[MVS] CoNiVSi3 in No. 24 (remark: doubtful: the gap is so narrow that the bands may be inverted): mean electron effective mass = 0.48 electron masses
[DFT-HSE06] low quartz (SiO2) (remark: doubtful: it includes the strain energy of another functional's geometry): formation energy = -2.97 eV per atom [expt.: formation enthalpy -910.94 kJ/mol (alpha, 298 K)]
[DFT-HSE06] CuPdIn in C2/m, on the lattice of PtPdIn: density of states within about 0.2 eV of the Fermi level = 0.317 states/eV per atom
[rSCAN] Y3PdAl5 in No. 189: density of states within about 0.2 eV of the Fermi level = 0.290 states/eV per atom
[DFT-r2SCAN] Nb8Tl in Fmmm: lowest optical phonon at the zone centre (negative if imaginary) = 70.03 cm⁻¹
[DFT-PBEsol] SrGaAlS4 in No. 125: hole mass (harmonic mean over directions) = 0.871 m_e, shear modulus (Hill average) = 23.82 GPa, Young's modulus (Hill average) = 59.29 GPa, elastic constant C11 = 63.98 GPa, elastic constant C12 = 20.62 GPa
[EAM (force field)] PtAuAg2 in No. 160: elastic constant C44 = 28.66 GPa, Poisson's ratio (Hill average) = 0.378, longitudinal speed of sound in a polycrystal = 3.401 km/s, transverse speed of sound in a polycrystal = 1.507 km/s, elastic Debye temperature = 199.8 K
[r2SCAN-L] ScHf3Zr2 in No. 189: density of states within about 0.2 eV of the Fermi level = 0.689 states/eV per atom
[DFT-PBEsol] Sc2O2S in No. 164: lowest optical phonon at the zone centre (negative if imaginary) = 194.3 cm⁻¹, mean electronic relative permittivity = 6.465, mean lattice thermal conductivity at 300 K = 15.54 W/(m K), lattice thermal conductivity across the c axis at 300 K = 17.28 W/(m K), lattice thermal conductivity along the c axis at 300 K = 12.06 W/(m K), mean lattice thermal conductivity at 300 K with a single isotope of each element = 15.70 W/(m K)
[DFT-r2SCAN] SiTe2 in No. 122, [001] axis strained uniaxially by -1.6%: lowest optical phonon at the zone centre (negative if imaginary) = 47.20 cm⁻¹, mean lattice thermal conductivity at 300 K = 3.104 W/(m K), lattice thermal conductivity across the c axis at 300 K = 2.908 W/(m K), lattice thermal conductivity along the c axis at 300 K = 3.495 W/(m K), mean lattice thermal conductivity at 300 K with a single isotope of each element = 3.215 W/(m K)
[DFT-PBEsol] ScPd5S in No. 123 (remark: doubtful: the average over energy may be far from the value at the Fermi level itself, and can even change the other way): density of states within about 0.2 eV of the Fermi level = 0.459 states/eV per atom
[r2SCAN-L] W10AgAu in No. 12: density of states within about 0.4 eV of the Fermi level = 0.665 states/eV per atom